Computed values

Ga2O3 in the amorphous state, O vacancy holding one H (charge 0; as H on metal; the missing O was bonded to 3 Ga; nearest metals Ga at 1.6 Å, Ga at 1.8 Å, Ga at 2.3 Å, Ga at 3.3 Å and Ga at 3.7 Å) by r²SCAN (remark: not checked against measurements; a learned potential made the glass; this form is never the stable one in HSE06) -> standard deviation of the complete electron paramagnetic resonance line shape from hyperfine coupling to indium, gallium and hydrogen nuclei 117.2 mT, root-mean-square width of the entire electron spin resonance spectrum arising from indium, gallium and hydrogen hyperfine interactions (neglecting the nucleus that broadens it most) 8.5 mT, normalized participation ratio of the spin density (~180-atom cell) 0.027
(111) facet of In2O3 in the bixbyite structure, hydroxylated to 3.4 bridging OH per nm², Cl atom (in AlCl2; bonded to Al; accepting an H bond from O) of the adsorbed product of the step O-H* + AlCl3 → O-AlCl2* + HCl, surface coverage 0.56 nm⁻² by r²SCAN+rVV10 (remark: the product may have lower forms) -> d(Cl–Al) 2.16 Å, r(H···A) as hydrogen-bond acceptor from O–H 2.34 Å, vertical offset Δz from the highest non-H atom of the pre-adsorption surface 2.4 Å
shorted capacitor of monoclinic (P21/c) ZrO2 (001) between RuAl(110) electrodes, 8 cation planes thick, clamped to the polar phase's lattice, twofold axis a along the polar phase's long axis, CsCl-type RuAl strained to fit the film, abrupt single-domain model, at the narrower of its two interfaces by r²SCAN+rVV10 (remark: not checked against measurements) -> areal density of contacts between oxygen in the film and aluminum in the electrode 6.3 per nm², min. contact length (film O to electrode Al) 1.87 Å, average length of interfacial contacts between O atoms of the film and Al atoms of the electrode 1.90 Å, areal density of contacts between oxygen in the film and ruthenium in the electrode 7.5 per nm², min. contact length (film O to electrode Ru) 2.09 Å, average length of interfacial contacts between O atoms of the film and Ru atoms of the electrode 2.24 Å
bare, unpassivated (10-10) GaN, surface Ga atom (bonded to 3 N, and to O of the adsorbate; 0.1 Å below the adsorbate-free surface's top heavy atom) beside intact adsorbed hexafluoroacetylacetone (enol), surface coverage 1.01 nm⁻² by r²SCAN+rVV10 (remark: at best metastable, as a reacted form is lower) -> smallest bond length d(Ga–N) 1.86 Å, d_max(Ga–N) 1.93 Å, length of the Ga-O bond to the adsorbed species 1.96 Å
N on O's site near the interface of amorphous SiO2 on amorphous InGaZnO4, 3.0 Å into the amorphous InGaZnO4 from interface 1 by TASK (remark: one site in one model; a metastable level in HSE06; includes a wider rearrangement of the stack; an unsure charge correction; its depth differs with its charge; the same calculation in HSE06 missed its lab check) -> Fermi level above the amorphous InGaZnO4 VBM at which charge states +3 and +2 have equal formation energy 1.43 eV
the aqueous cleavage of the Si-N bond of SiF2-NH in the ring SiF2NH(SiH2NH)3 (a cluster model of silicon nitride) by OH⁻, 3 further explicit waters, etchant at 1 mol/L, an alternative to the lowest path found, associative path by ωB97M-V/C-PCM//B3LYP-D4 (remark: this method missed its lab check; ωB97M-V's Si-N barriers are far below those from measured etch rates) -> ΔG‡ at 25 °C (maximum rise in G from the reactants or any prior minimum) 64.8 kJ/mol
B1 MgO, palladium on the magnesium site, neutral charge state, spin magnetic moment 2 μB by HSE06 (partly with r²SCAN force constants) + T-matrix and Boltzmann transport (remark: the same calculation in r2SCAN missed its lab check; leaves out scattering by the defect's spin or reorientation) -> lattice thermal conductivity at 300 K for a defect concentration of 1 × 10¹⁷ cm⁻³ 54.8 W m-1 K-1, phonon thermal conductivity at 300 K and a defect density of 1 × 10¹⁸ cm⁻³ 54.6 W m-1 K-1, phonon thermal conductivity at 300 K and a defect density of 1 × 10¹⁹ cm⁻³ 52.4 W m-1 K-1, lattice thermal conductivity κL (300 K, 1e20 defects/cm³) 42.0 W m-1 K-1, κL at 300 K with 1 × 10²¹ defects/cm³ 20.5 W m-1 K-1
a free-standing (111) film of 6 cation layers cut from polar orthorhombic (Pca21) HfO2, polar axis c, with 1 × (OH⁻ added on the positive face and H⁺ added on the negative face), doped with 1 Si for Hf per 45 Å² cell, dopants in the outermost cation layer at the polarization's negative face by r²SCAN+rVV10 (remark: this method missed its lab check; includes a lasting rearrangement of the host) -> segregation energy, E(Si at this site) − E(Si at slab center) -1.348 eV per Si
PbZrO3 [Pbam], F on O's site, on the 4g site with 2 Zr + 1 Pb neighbours at a mean 2.21 Å, with the pure elements as reservoirs by r²SCAN with HSE06 band edges (remark: not checked against measurements) -> formation energy ΔEf with the Fermi level at the center of the bandgap -1.28 eV, thermodynamically stable charge state at EF = E_VBM + Eg/2 1 e
4H-SiC, pair made of chlorine on the carbon site and the silicon vacancy, hk configuration, Si(h) and C(k) sites, total magnetic moment 1 μ_B for q = +2 and 2 μ_B for q = +1 by r²SCAN + one-dimensional multiphonon theory with HSE06 coupling (remark: the spin is unsure; may be a broken-symmetry spin state; other routes probably dominate; such values missed their lab check badly, and real capture can be far faster) -> hole capture cross-section σp at 300 K via direct multiphonon emission, defect charge q = +1 before capture 5.6e-18 cm²
amorphous SiO2 with 4.1 F per nm², O atom (bonded to O and Si of the surface) of adsorbed atomic O, coverage 0.69 per nm² by HSE06 ΔSCF on r²SCAN+rVV10 geometries (remark: not checked against measurements; one small patch, and a learned potential made the glass; the surface is metastable, as it has a lower form; a bond of the surface opens; less sure, as electrons probably drifted into a level that the hole pulls down) -> O 1s CLS relative to O coordinated to 2 H in an isolated H2O molecule -0.05 eV
amorphous In-Ga-Zn-O (In:Ga:Zn = 2:1:3), O atom (neighbours Zn at 1.99 Å (which has 4 O), Zn at 2.04 Å (4 O), Zn at 2.06 Å (4 O), In at 2.21 Å (5 O); 3.72 Å from the defect) at interstitial H (charge -1; as H on metal; nearest metals Zn at 1.7 Å, Zn at 1.7 Å, Zn at 2.5 Å, Zn at 2.7 Å and In at 3.0 Å) by HSE06 ΔSCF on r²SCAN geometries (remark: not checked against measurements; a learned potential made the glass; usually not the lowest form at this charge; includes a lasting rearrangement of the glass; without the cell's charged background, about 0.2 eV higher per unit of positive charge) -> ΔEB(O 1s) with respect to the pristine-film O average 0.38 eV